Zr2RhIrAs2 (Pm)
functional: r2SCAN
G: 65.7 GPa
elastic modulus (E): 174 GPa
Poisson's ratio: 0.32
ρ_calc: 9.19 g cm⁻³
bulk modulus of elasticity: 164 GPa
universal elastic anisotropy index: 0.14

ordered Ga0.5Al0.5Cl2 (Pnna)
functional: r²SCAN+rVV10
G: 7.1 GPa
elastic modulus (E): 18.6 GPa
Poisson's ratio: 0.31
ρ_calc: 2.52 g cm⁻³
bulk modulus of elasticity: 15.8 GPa
universal elastic anisotropy index: 0.95